Compound  Symmetry  System  Functional  Remark  Result
dissociation of MoO2* into MoO* and O* on the Si-terminated (112) surface of tetragonal MoSi2 precovered with 16.9 Si/nm²  -  lateral cell area: 1.24 nm²  rev-vdW-DF2  this method missed its lab check on clean surfaces' barriers; the layer has a lower arrangement that the search missed; the barrier may be far too high, as the path may not begin at the reactant's lowest pose; the surface itself rearranges; counts from the reactant's rearranged layer; the clean surface was searched harder than the layer; no saddle was found on the path  energy of the proposed path's top less that on the clean surface, both relative to the gas -0.06 eV
gas-phase dissociative electron attachment e⁻ + Zr(CF3)(OMe)3 → Zr(CF3)(OMe)2⁻ (rearranged) + OCH3  -  -  PBE0-D3(BJ)//ωB97X-D3(BJ)  not checked against measurements  thermochemical threshold energy at 0 K 1.82 eV
non-crystalline In–Ga–Zn oxide with [In]:[Ga]:[Zn] = 1:2:1  -  O atom (bonded to 1 In and 2 Ga at 1.80 to 2.16 Å), quenched structure 4, no defects  HSE06 on r2SCAN geometries  such values missed their lab check; a learned potential made the glass  quadrupole coupling C_Q of ¹⁷O 6.57 MHz
α-cristobalite SiO2(101) with 4.9 single silanols per nm²  -  surface O atom (bonded to Si, and to Mg of the adsorbate; 0.4 Å below the adsorbate-free surface's top heavy atom) beside the adsorbed product of the step Mg-O-H* + HfCl4 → Mg-O-HfCl3* + HCl (earlier: MgCp2 binds at O-H and loses Cp as CpH, then H2O replaces the grafted group's Cp with OH, releasing CpH), coverage 0.61 per nm²  r2SCAN on r2SCAN+rVV10 geometries  the product may have lower forms  Bader charge of O (ground state) -1.60 e; Bader charge of O (with the core hole, counting its charge) -0.86 e
4H-carborundum  No. 186  interstitial carbon next to interstitial nitrogen, 4H polytype, charge +1, Cs symmetry, atom: the defect's N, with 1 C and 3 Si as neighbours  r²SCAN  -  single-atom (Einstein) wavenumber (stiffest axis, with all other atoms held) 905 cm-1; single-atom (Einstein) wavenumber (middle axis, with all other atoms held) 727 cm-1; single-atom (Einstein) wavenumber (softest axis, with all other atoms held) 650 cm-1
amorphous In-Ga oxide (In:Ga = 1:1)  -  Ga atom (bonded to 4 O at 1.82 to 1.96 Å), defect-free, quenched sample 1  r2SCAN with semicore states  such values missed their lab check; a learned potential made the glass  quadrupole coupling C_Q of ⁷¹Ga 25.8 MHz
Si(100)-(2×1) surface with every surface dimer terminated by one H per atom  -  etch step (*Si)2(*SiH)SiH + HF(g) + H2O(g) → (*Si)(*SiH)SiHF + *SiH + H2O(g) (HF breaking the Si-Si back bond, with H2O as the proton's relay), A = 1.18 nm² per surface cell  transition-state theory on ωB97M-V//r2SCAN+rVV10 with a CCSD(T) cluster correction  r2SCAN+rVV10 missed its lab check on barriers  log10 of the rate constant of crossing the barrier in s⁻¹ (from the adsorbed state, 25 °C) -19.2; log10 of the rate constant of crossing the barrier in s⁻¹ (from the adsorbed state, 250 °C) -6.3; log10 of the rate constant of crossing the barrier in s⁻¹ (from the adsorbed state, 600 °C) 0.5
beta-Si3N4  P63/m  C on Si's site next to O on N's site, charge -1, C1 symmetry, local vibrational mode: the 2nd highest of 2, mainly a stretch of Si-C, in a phonon gap  r²SCAN  may lie within the host's longitudinal optical band  share of the mode's kinetic energy (on a Si 1.95 Å from the defect's C) 0.03
polar orthorhombic (Pca21) HfO2 with La on 6.25% of the cation sites, Ce on 3.12% of the cation sites and compensating vacancies on 1.56% of the O sites  -  stress-free, one quasi-random Hf29La2CeO63 cell, lowest unconstrained path found for polarization reversal in 32 formula units  HSE06 on r2SCAN+rVV10 geometries  not checked against measurements; the saddle is unconfirmed  switching barrier 32.4 meV per formula unit
anatase cell of 8 TiO2 units with gallium replacing 1 of the titanium atoms and 1 H in the interstices  -  lowest-energy configuration found, relaxed to zero stress, space group P1, parent anatase axes with a ≤ b, single domain at 0 K and constant strain  GGA-PBEsol  the same calculation in r2SCAN+rVV10 missed its lab check  lowest principal static permittivity 24.3; middle principal static permittivity 52.4; highest principal static permittivity 58.3
Nb5Pt3O  No. 193  -  r²SCAN  -  lattice constant a 8.000 Å; lattice constant c 5.033 Å
tetragonal P4mm PbTiO3(001) ferroelectric capacitor with Rh(001) electrodes under short-circuit boundary conditions  -  17 cation planes thick, ending in TiO2, fcc Rh strained to fit the film, abrupt single-domain model  TASK on r2SCAN+rVV10 geometries  the same calculation in HSE06 missed its lab check; carriers spilled into the film in r2SCAN+rVV10, so barriers and fields reflect a pinned band edge, not the interface  electron barrier (interface that the polarization points away from) 0.83 eV; electron barrier (interface that the polarization points toward) -0.38 eV; hole barrier (interface that the polarization points away from) 1.66 eV; hole barrier (interface that the polarization points toward) 2.88 eV
dissociation of adsorbed SiCl2 into adsorbed SiCl and Cl on Si/Ti-terminated C54 TiSi2(131) (a < b < c setting)  -  -  harmonic transition-state theory on RPBE//rev-vdW-DF2  -  log10 of the forward rate constant in s⁻¹ (200 °C) 12.3; log10 of the forward rate constant in s⁻¹ (300 °C) 12.3; log10 of the forward rate constant in s⁻¹ (400 °C) 12.3; log10 of the backward rate constant in s⁻¹ (300 °C, per site at unit coverages) 8.0; log10 of the reaction probability per collision from the gas (300 °C) 0.0
gas-phase reaction LaI3 + H2O → LaI2(OH) + HI  -  -  transition-state theory on PBE0-D3(BJ)  not checked against measurements; the saddle lies below the separated products; the reactants first form a complex; the barrier from the reactants' complex may be much higher  log10 of the rate per molecule in s⁻¹ under 100 Pa of the co-reactant (200 °C) 3.6; log10 of the rate per molecule in s⁻¹ under 100 Pa of the co-reactant (300 °C) 3.8; log10 of the rate per molecule in s⁻¹ under 100 Pa of the co-reactant (400 °C) 3.9
Co (cobalt metal)  No. 194  alternating A- and B-type close-packed steps on the (0001) surface, average of the two alternating single-layer steps on the unreconstructed stepped (01-14) surface with 4.2 Å wide terraces  LDA on rescaled PBEsol geometries  such dipoles came out smaller than the few measured ones  step dipole moment per period (positive if it lowers the work function) 0.154 D
w-Al0.67Sc0.33N:Y with Y at 8.33% of cation sites  -  σ = 0, single SQS configuration, Al28Sc16Y4N48  r2SCAN+rVV10  -  volume per cation site 24.07 Å³; c/a ratio 1.510; mean internal parameter u 0.3999
supported Co_4 cluster on a graphene sheet  -  unreacted on the surface  GGA-PBEsol  the same calculation in r2SCAN+rVV10 missed its lab check  energy of the heaped or upright form less the flat-lying form -1.00 eV
amorphous Ta2O5 substrate (OH coverage 4.7 nm⁻²) bearing the MoCl4* and Cl* fragments of MoCl5 in a relaxed configuration where Mo has pulled one O off the surface  -  reaction MoOCl4* + H2 → MoHOCl3* + HCl, slab cell with a surface area of 1.27 nm²  r2SCAN+rVV10  one patch of a glass that a learned potential made; the precursor's own reaction is doubtful; the reference surface relaxed to a lower form; the slab has a lower form  Bader charge of the reacting Mo atom at the transition state 2.16 e; Bader charge of the reacting Cl atom at the transition state -0.57 e
gas-phase reaction SnMe3(iBu) → SnHMe3 + Me2C=CH2  -  -  r2SCAN-D4//PBE0-D3(BJ)  not checked against measurements  reaction enthalpy at 298 K 87.1 kJ/mol
the gas-phase reaction TiCp(OMe)3 + H2O → Ti(OH)(OMe)3 + CpH  -  -  transition-state theory on CCSD(T)//PBE0-D3(BJ)  not checked against measurements; the barrier from the reactants' complex may be much higher  log10 of the rate per molecule in s⁻¹ under 100 Pa of the co-reactant (200 °C) -7.9; log10 of the rate per molecule in s⁻¹ under 100 Pa of the co-reactant (300 °C) -6.1; log10 of the rate per molecule in s⁻¹ under 100 Pa of the co-reactant (400 °C) -4.8
methyl-terminated OSG (SiCOH) with Me/Si ≈ 0.33 (Si30C10O55H30 cell)  -  one He atom, at the minimum-energy site of one simulation cell, centre 3.09 Å from the closest atom of the guest-free glass, closest contact He···H = 3.10 Å  rev-vdW-DF2 on r2SCAN+rVV10 geometries  not checked against measurements; the glass is a bond-switching model  solution energy (from the free gas, negative if bound) -0.05 eV
isolated Cl⁰–Sc⁰ atom pair  -  lowest potential curve found, separated-atom asymptote set to zero  scalar-relativistic PBE0  not checked against measurements  interaction energy (0.45 Å apart) 1074.2 eV; interaction energy (0.5 Å apart) 808.4 eV; interaction energy (0.6 Å apart) 488.0 eV; interaction energy (0.7 Å apart) 314.2 eV; interaction energy (0.8 Å apart) 198.1 eV; interaction energy (0.9 Å apart) 123.1 eV
the gas-phase silylation TiBr4 + Si2Cl6 → Ti(SiCl3)Br3 + SiBrCl3  -  -  transition-state theory with Eckart tunneling on PW6B95-D3(BJ)//ωB97X-D3(BJ)  not checked against measurements  log10 of the rate constant in cm³ molecule⁻¹ s⁻¹ (100 °C, high-pressure limit) -42.5; log10 of the rate constant in cm³ molecule⁻¹ s⁻¹ (200 °C, high-pressure limit) -36.8; log10 of the rate constant in cm³ molecule⁻¹ s⁻¹ (300 °C, high-pressure limit) -33.0; log10 of the rate constant in cm³ molecule⁻¹ s⁻¹ (400 °C, high-pressure limit) -30.3
amorphous Ga2O3  -  O atom (bonded to 3 Ga; 3.19 Å from the defect) at interstitial H (charge +1; as a hydroxyl; nearest metals Ga at 2.4 Å, Ga at 2.5 Å, Ga at 3.0 Å, Ga at 3.3 Å and Ga at 3.4 Å)  LAK on r2SCAN geometries  such values missed their lab check; a learned potential made the glass  quadrupole coupling C_Q of ¹⁷O 5.07 MHz
bilayer heterojunction with a MoS2 top layer and a polar CuBiP2S6 bottom layer  -  (2×2)/(1×1) supercell, lattice mismatch taken up by the polar layer, its dipole and Cu side facing MoS2  r2SCAN+rVV10  not checked against measurements  valence band maximum relative to the vacuum above (at Γ in the supercell's folded zone) -6.034 eV; share of the valence band maximum on layer 1 from the bottom 11 %; share of the valence band maximum on layer 2 from the bottom 89 %; conduction band minimum relative to the vacuum above (at K in the supercell's folded zone) -4.383 eV; share of the conduction band minimum on layer 1 from the bottom 0.00 %; share of the conduction band minimum on layer 2 from the bottom 100 %
one added water molecule (whole or as two hydroxyls) in amorphous InGaZnO4 of low density (5.53 g/cm³)  -  at a site beside a void where it rests at charge 0 as two hydroxyls, with O bonded to Ga at 1.94 Å, In at 2.27 Å, and O bonded to Zn at 1.94 Å, In at 2.09 Å  HSE06  a learned potential made the glass; not checked against measurements, and a related check on crystals missed; one site in one model  energy as two hydroxyls less that as the whole molecule -0.51 eV
amorphous In-Ga-Zn oxide (In:Ga:Zn = 3:2:1)  -  Zn atom (bonded to 4 O; 3.99 Å from the defect) at an O vacancy holding two H (charge +2; as one H on metal and a hydroxyl; the missing O was bonded to 2 In and 1 Zn; nearest metals In at 1.9 Å, Zn at 2.3 Å, In at 2.6 Å, Ga at 2.9 Å and Ga at 3.3 Å)  r²SCAN  such values missed their lab check; a learned potential made the glass  quadrupole coupling C_Q of ⁶⁷Zn 25.8 MHz; field-gradient asymmetry η 0.32
reaction Cu(acac)2* → Cu(acac)* + acac* on Al-terminated θ-CuAl2(001)  -  acac: acetylacetonate  optB88-vdW//rev-vdW-DF2  the same calculation in rev-vdW-DF2 missed its lab check; a bond is so stretched that an adsorbate may be little more than its pieces; the saddle has no imaginary mode on a rigid slab; the surface itself rearranges; it probably has a faster way to split  activation barrier from the adsorbed reactant 0.20 eV
surface reaction Mo(C6H6)(CO)3* + O* ⟶ Mo(C6H6)(CO)2* + CO2* on the Mo(110) slab  -  -  harmonic transition-state theory on rev-vdW-DF2  this method missed its lab check on barriers  log10 of the forward rate constant in s⁻¹ (200 °C, per site at unit coverages) -11.8; log10 of the forward rate constant in s⁻¹ (300 °C, per site at unit coverages) -7.4; log10 of the forward rate constant in s⁻¹ (400 °C, per site at unit coverages) -4.3; log10 of the backward rate constant in s⁻¹ (300 °C, per site at unit coverages) 3.3
H3O⁺-assisted Si–N bond scission by HF in water at a corner Si(OH)-NH unit of the silicon nitride cage cluster Si4(NH)6 with its remaining corners capped by H  -  3 more waters included explicitly, 1 mol dm⁻³ etchant with its components already associated, proceeds directly with no adduct  PBE0-D3(BJ)/SMD//B3LYP-D4  this method missed its lab check; ωB97M-V's Si-N barriers are far below those from measured etch rates  Gibbs energy barrier at 25 °C (largest rise from the reactants or any minimum reached first) 22.9 kJ/mol; log10 of the Eyring rate per bond in s⁻¹ (25 °C, 1 mol/L of preassociated etchant) 8.8
Mg and Zr co-doped wurtzite AlN (4.17% and 4.17% of cation sites, respectively)  -  zero stress, one Al44Mg2Zr2N48 special quasirandom structure (SQS), single-domain  GGA-PBEsol  not checked against measurements  elastic constant C11 352 GPa; elastic constant C12 137 GPa; elastic constant C13 113 GPa; elastic constant C33 312 GPa; elastic constant C44 104 GPa
wurtzite GaN with Be on 4.17% of the cation sites and O on 4.17% of the anion sites  -  zero stress, one Ga46Be2N46O2 special quasirandom structure (SQS), single-domain  LDA  the same calculation in r2SCAN+rVV10 missed its lab check  piezoelectric constant d33 2.7 pm/V; piezoelectric constant d31 -1.3 pm/V; piezoelectric constant d15 -2.5 pm/V; piezoelectric constant d33,f of a clamped film (along c) 2.10 pm/V